At the DFT (r2SCAN) level, C in Fd-3m (in hydrostatic tension) shows a C–C bond length (most elongated bond, mean linear strain ε = 0%) of 1.541 Å, a C–C bond length (most elongated bond, mean linear strain ε = 0.8%) of 1.553 Å, a C–C bond length (most elongated bond, mean linear strain ε = 2%) of 1.572 Å, a C–C bond length (most elongated bond, mean linear strain ε = 4%) of 1.602 Å, a C–C bond length (most elongated bond, mean linear strain ε = 6%) of 1.633 Å and a C–C bond length (most elongated bond, mean linear strain ε = 8%) of 1.664 Å.